{"compound": "HfZn3Ga3", "space_group": "No. 166", "system": "-1.5% biaxial strain in the (0001) plane, other dimensions held", "method": "PET-MAD-S 1.6 (machine-learned potential)", "energy relative to the unstrained cell [meV/atom]": 5.794, "mean in-plane stress, positive in tension [GPa]": -3.617}